Task: estimate the DFT (r2SCAN) result for ZrSb4O12 (space group I4/mmm, No. 139).
Answer: ab-plane effective electron mass 0.47 mₑ and electron effective mass along [001] 0.34 mₑ